* SrNbF6 (Fm-3m): LDA bulk modulus 68 GPa
* Ti6CSe2 (#12): SevenNet-l3i5 (machine-learned potential) bulk modulus 141 GPa
* BaYCu2Ga2 (#164): PET-MAD-S 1.6 (machine-learned potential) bulk modulus 60 GPa
* Zr4FeNiSb2 (#6): MACE-MPA-0 (machine-learned potential) bulk modulus 111 GPa
* Al5PtPd2 (#139): optPBE-vdW bulk modulus 127 GPa
* Mn2Ir3Ge (#164), 6 GPa: GGA-PBEsol bulk modulus 274 GPa
* ordered Cd0.6Hg0.4Se (#44): Stillinger-Weber (force field) bulk modulus 53 GPa
* Sc3Pd2Al4 (#174), using the Sc3Pd2In4 cell parameters: GGA-PBEsol bulk modulus 56 GPa
* CO2 (#136): rVV10 bulk modulus 10 GPa [measured: CO2 (I, Pa-3): bulk modulus = 6 GPa (high-pressure phase, zero-pressure value)]
* NiAuCo3In (#187): PET-OMat-S (machine-learned potential) bulk modulus 146 GPa
* Pd3IrGe4 (#12): GGA-PBEsol bulk modulus 151 GPa
* Pb4MgS5 (I4): PET-OMAD-S (machine-learned potential) bulk modulus 50 GPa